First-principles data

r²SCAN+rVV10 gives S9Sb8 [R-3m] (remark: has imaginary modes; may be too low, without LO-TO splitting) a largest phonon frequency in the Brillouin zone of 283 cm-1.